Computed values

vdW-DF-C09 run on Zn3SeTe2 [C222] finished: calculated band gap = 1.22 eV